Calculated properties

formula	symmetry	case	functional	electron effective mass m* [m_0]
monoclinic GeN2OSi	Cc	+2% uniaxial strain along [010]	rVV10	0.41
monoclinic ordered GaAs0.5P0.5	Cm	-1% uniaxial strain along [001]	PBEsol	0.15